First-principles data

## cubic perovskite yttrium orthoaluminate [Pm-3m]
DFT-PBE results
average electron effective mass: 0.46 m0

## α-LiFeO2-type lithium indium oxide, +2.4% biaxial strain in (001), no Poisson relaxation
RPBE results
average electron effective mass: 0.27 m0

## 15R-silicon carbide, biaxial ε∥ = +0.75%, (0001) plane
DFT-PBEsol results
average electron effective mass: 0.35 m0
lab value: unstrained SiC (15R, R3m): electron mass = 1 m_e

## rhombohedral CuO3Ta [R-3c]
PW91 results
average electron effective mass: 0.56 m0

## trigonal ordered Sn0.2Si0.8C [P3m1]
DFT-PBEsol results
average electron effective mass: 0.40 m0

## Al2ZrO5 [Cmcm]
LAK results
average electron effective mass: 1.43 m0

## tetragonal LaLiO6Ti2 [I-42m], at p = 3 GPa
DFT-PBE results
remark: doubtful
average electron effective mass: 0.75 m0

## beta-tetrabromosilane, uniaxial [001] strain of +1.5%
r2SCAN+rVV10 results
average electron effective mass: 0.68 m0

## monoclinic ordered Hf0.25Ti0.75O2 [Cm], biaxial ε∥ = -1%, (100) plane
GFN1-xTB (tight binding) results
remark: doubtful
average electron effective mass: 2.80 m0

## B1 calcium telluride, at p = 0.5 GPa
DFT (LDA) results
average electron effective mass: 0.32 m0

## GaAlN2 [Pmn21]
PW91 results
average electron effective mass: 0.26 m0

## PF5 [P63/mmc], +4.5% shear strain between [1-100] and [0001]
r2SCAN+D3(BJ) results
average electron effective mass: 0.69 m0

## Br4LiSb, two-dimensional (2D) nanosheet
AM05 results
average electron effective mass: 0.42 m0

## trigonal Al4SSe2Te [P3m1]
PBEsol+D3(BJ) results
average electron effective mass: 0.44 m0

## Sr4ZrTi3O12 [Pmmm], +1% biaxial strain in the (010) plane
DFT-PBEsol results
average electron effective mass: 0.59 m0

## monoclinic Cd4SSe2Te [Cm]
DFT (LDA) results
average electron effective mass: 0.06 m0

## monoclinic AlGa5N6 [Cm], uniaxial [010] strain of -3.6%
DFT-PBE results
average electron effective mass: 0.19 m0

## trigonal GeO8Si2Sn [P3]
GLLB-SC results
average electron effective mass: 0.74 m0

## rutile (titania), biaxial ε∥ = +2.4%, (110) plane
GFN1-xTB (tight binding) results
average electron effective mass: 1.25 m0
lab value: unstrained TiO2 (anatase, I41/amd): electron mass = 1 m_e (approximate)

## tetragonal MnS3Zn2 [I-4m2]
DFT-PBEsol results
remark: doubtful
average electron effective mass: 0.75 m0

## orthorhombic FNa2Te2Y [Cmmm]
DFT-PBE results
average electron effective mass: 0.33 m0

## BiSb3Si4O14 [R-3m]
DFT-PBE results
average electron effective mass: 0.39 m0

## AsGa2BN4 [Pm], on the lattice of InGa2BN4
DFT-PBE results
average electron effective mass: 0.43 m0

## tetragonal O6PbSnSrTi [I-4], biaxial ε∥ = +0.75%, (100) plane
DFT (LDA) results
remark: doubtful
average electron effective mass: 0.62 m0